{"formula": "TiZrPb2O6", "sg": "R3m", "xc": "vdW-DF-cx", "energy relative to the Pmm2 structure [meV/atom]": -6.78}